Computed values

According to r²SCAN+rVV10, the reaction La-O-H* + InMe3 → La-O-InMe2* + CH4 (next cycle's ligand exchange; following O-H* + LaCp3 → O-La(C5H5)2* + CpH and then O-La(C5H5)2* + H2O → O-La(C5H5)(OH)* + CpH and then O-La(C5H5)(OH)* + H2O → O-La(OH)2* + CpH; the grafted La is bonded to two O and two OH of the surface) on α-cristobalite SiO₂(101) slab with 4.9 single Si–OH groups per square nanometer of surface (1.63 nm² supercell) (remark: not checked against measurements; the reference surface relaxed to a lower form; the starting fragment isn't quite the equation's) has an adsorption energy before reaction (negative if bound) of -1.23 eV, a reaction energy (from the separated reactants to the separated products) of -1.81 eV, a reaction energy (from the separated reactants to the adsorbed products, before desorption) of -1.94 eV and a desorption energy of the gaseous product of 0.12 eV.
At the HSE06-D3(BJ)//r²SCAN+rVV10 with a ωB97M-V cluster correction level, the etch step (*Ge)SiH2Cl + H2O(g) → *GeH + SiH2Cl(OH)(g) (H2O breaking the last Si-Ge back bond) on Ge(111) with a single hydrogen atom chemisorbed on each first-layer germanium atom (1.25 nm² surface cell) (remark: not checked against measurements) shows an adsorption energy before reaction (negative if bound) of -0.17 eV, a reaction energy (from the separated reactants to the separated products) of -0.49 eV, a reaction energy (from the separated reactants to the adsorbed products, before desorption) of -0.79 eV and a desorption energy of the gaseous product of 0.30 eV.